{"compound": "P1 Pt6 Y2", "space_group": "R3̄m", "system": "(101̄1) facet, 14.0 Å slab", "method": "HSE", "E_vac − E_F [eV]": 4.13}
{"compound": "Ag1 Hf1 Zr2", "space_group": "P4/mmm", "system": "(110) facet, 11.1 Å slab", "method": "HSE12s", "E_vac − E_F [eV]": 3.81}
{"compound": "Al3 Fe1 Sn2 Y3", "space_group": "P6̄2m", "system": "(101̄0) facet, 6.2 Å slab", "method": "HSEsol", "E_vac − E_F [eV]": 3.80}
{"compound": "Ba6PtAs2", "space_group": "C2/m", "system": "(010) surface, 6.9 Å film", "method": "GGA-PBEsol", "E_vac − E_F [eV]": 2.29}
{"compound": "Ge2 Mn2 Zr1", "system": "(100)-oriented film, ≈8-Å-thick layer with the outermost Mn substituted by Fe, indices in the ordered crystal's lattice basis", "method": "r²SCAN", "remark": "doubtful", "E_vac − E_F [eV]": 4.45}
{"compound": "In2 La3 Zn1", "space_group": "P3̄m1", "system": "(101̄0) facet, 9.4 Å slab", "method": "r2SCAN+SOC", "E_vac − E_F [eV]": 3.13}
{"compound": "Mo3 Ta2", "space_group": "P4/mmm", "system": "(110) facet, 9.0 Å slab", "method": "TASK", "E_vac − E_F [eV]": 4.20}
{"compound": "WRh3Al2", "system": "(101) film, about 11 Å thick ({301} on the underlying tetragonal axes)", "method": "HSE", "E_vac − E_F [eV]": 3.96}
{"compound": "I6 Na2 Tc1", "space_group": "R3̄", "system": "nanosheet, 1 monolayer", "method": "r²SCAN", "E_vac − E_F [eV]": 5.93}
{"compound": "Fe1 N2 Sr1", "system": "(110)-oriented film, ≈9-Å-thick layer with the outermost N substituted by As, indices in the ordered crystal's lattice basis", "method": "r²SCAN", "E_vac − E_F [eV]": 3.06}
{"compound": "As1 Na1 Te2 Zr2", "space_group": "R3̄m", "system": "(112̄0) facet, 5.9 Å slab", "method": "HISS+SOC", "remark": "doubtful: this k-mesh is coarse for a metal", "E_vac − E_F [eV]": 3.99}
{"compound": "TaCu2", "space_group": "P6/mmm", "system": "(11-20) surface, 8.4 Å film", "method": "vdW-DF3-opt1", "E_vac − E_F [eV]": 5.16}